PBEsol predicts that AlGaP2S8 [C2] has an average distance from the S site to its first coordination shell of 2.057 Å.